With r2SCAN, we obtain for rhombohedral Na2SrPbCl6 (R3, no. 146) an average volume per atom of 28.6 Å³ per atom.
With HSE06, we obtain for trigonal B6P2AsSb3 (P3m1, no. 156) a formation enthalpy of 0.10 eV atom⁻¹.
With vdW-DF-cx, we obtain for CaAgSbO4 (I-4) (remark: doubtful: it relaxed to a cell whose proportions differ from the given one's by over 8%) a hole effective mass mh* harmonically averaged over directions of 4.375 m_e.
Calculations on trigonal Cd2Pb2SSe3 (P3m1, no. 156) with LDA yield a calculated smallest direct gap of 1.333 eV.